| Compound | Symmetry | Theory | Absorption cross section per unit volume of a small sphere in water from 400 to 700 nm [μm²/μm³] | Absorption cross section per unit volume of a small sphere in water from 700 to 1350 nm [μm²/μm³] |
|---|---|---|---|---|
| Ni2Mg3 | R-3, No. 148 | DFT (r2SCAN) | 15 | 5.2 |
| Li2Pd3B | P4332 | DFT (r2SCAN) | 19 | 5.9 |
| Cs2CrCl4 | I4/mmm | r²SCAN+U+rVV10 | 0.44 | 6.4 |
| BiAuBa | P63/mmc, No. 194 | r²SCAN+rVV10 | 16 | 2.1 |
| YScAu6 | C2/m | DFT (r2SCAN) | 25 | 5.1 |
| Mo4Nb4Ta3 | C2/m, No. 12 | DFT (r2SCAN) | 12 | 4.0 |
| Mn2ErSi2 | I4/mmm, No. 139 | DFT (r2SCAN) | 15 | 5.2 |
| Al5RuHf | P4/mmm, No. 123 | DFT (r2SCAN) | 16 | 7.5 |
| Ag5IrMg6 | Immm, No. 71 | DFT (r2SCAN) | 17 | 2.7 |
| MoW2Ta | Pmmm, No. 47 | DFT (r2SCAN) | 11 | 4.2 |
| PtHf | Pnma, No. 62 | DFT (r2SCAN) | 14 | 5.9 |
| Sr2ZnSbO6 | I4/m | DFT (r2SCAN) | 3.6 | 27 |
| Fe3Sc2Ge | P63/mmc, No. 194 | DFT (r2SCAN) | 14 | 3.7 |
| Cu3SbSe4 | I-42m, No. 121 | DFT (r2SCAN) | 13 | 8.4 |
| ZrSc2N | Immm, No. 71 | DFT (r2SCAN) | 26 | 6.8 |
| In5CuPtLa | Imm2, No. 44 | DFT (r2SCAN) | 12 | 3.4 |
| GaNi9Mn2 | P4/mmm, No. 123 | DFT (r2SCAN) | 13 | 4.7 |
| AlYC | Cmcm, No. 63 | r²SCAN+rVV10 | 13 | 6.3 |
| Zn4CuSr2Si3 | P-4m2, No. 115 | DFT (r2SCAN) | 12 | 8.2 |
| Co4Ni3 | Immm | DFT (r2SCAN) | 12 | 3.7 |
| AgPd4La2Ge3 | P-4m2, No. 115 | DFT (r2SCAN) | 23 | 7.4 |
| GaIrV6 | Pm-3, No. 200 | DFT (r2SCAN) | 10 | 2.9 |
| Ir4Rh5W | P1, No. 1 | DFT (r2SCAN) | 7.1 | 1.9 |
| Al2BaLi2Ge2 | R-3m, No. 166 | DFT (r2SCAN) | 8.9 | 2.8 |